- D022 VPt3, -1.5% (100) biaxial strain: PBEsol N(E) within ~0.2 eV of E_F 0.940 states/eV per atom, mean carrier speed at the Fermi energy 3.011 10⁵ m/s, spin polarisation of the electronic states near the Fermi level 21.01 %, max. atomic spin moment m_s 0.353 μB, strain energy E_s 7.246 meV/atom, mean in-plane normal stress in the tension-positive convention -5.372 GPa; vs experimental value: unstrained VPt3 (phase not stated): ordered moment = 1 μB (for V, 1.7 K, atomically ordered)
- Bi3NbO7 (C2221), +2.4% biaxial strain parallel to (010), zero out-of-plane strain: TM theoretical E_gap 2.03 eV
- BiNbO4 (Cmc21): HSE06 theoretical E_gap 3.60 eV; vs experimental value: BiNbO4 (phase not stated): band gap = 2.6 eV
- DyCu3B2 (P6/mmm): PBEsol+U (remark: doubtful) N(E) within ~0.2 eV of E_F 0.530 states/eV per atom
- BaAl2ZrO6 (P4/mmm), at 5 GPa: LAK V/N 10.5 Å3/atom
- HfTi3Co2Au2 (Cm): r2SCAN shortest Au–neighbor distance in the first coordination shell 2.703 Å, distance from gold to the furthest atom in its first coordination sphere 2.851 Å
- Cu9Cd2Ge (P4/mmm): MACE-MPA-0 (machine-learned potential) C44 57.82 GPa, VRH Poisson's ratio 0.346, longitudinal wave velocity of the polycrystalline aggregate 4.325 km s⁻¹, shear sound speed (polycrystalline) 2.097 km s⁻¹, Debye temperature Θ_D from the average sound velocity 293.5 K
- Co2Pd3Ni2 (R3m): SevenNet-l3i5 (machine-learned potential) heat of formation 0.09 eV atom⁻¹
- AlIn3Br12 (C2): r²SCAN+D3(BJ) theoretical E_gap 3.15 eV
- AgCuBi (I4/mmm), uniaxial strain ε = +2.4% along [100]: r2SCAN V/N 20.4 Å3/atom
- ZrTiMoN3 (I4mm): WC theoretical E_gap 0.00 eV
- MnSeO4 (Cmcm), -2.25% biaxial strain parallel to (001), zero out-of-plane strain: PBEsol max. atomic spin moment m_s 4.418 μB, strain energy E_s 8.473 meV/atom, mean in-plane normal stress in the tension-positive convention -4.329 GPa; vs experimental value: unstrained MnSeO4 (α, NiSO4 type, Cmcm): ordered moment = 4.76 μB (for Mn, 5 K, neutron diffraction)